Calculated properties

| crystal | space group | system | theory | result |
|---|---|---|---|---|
| LuCs3Br6 | Fm-3m | - | DFT-PBEsol | average volume per atom 44.0 Å3/atom |
| K2HfF6 | C2/c | -1% biaxial strain in the (001) plane | DFT-PBEsol | energy relative to the unstrained structure 0.875 meV per atom; average in-plane stress (tensile positive) -0.851 GPa |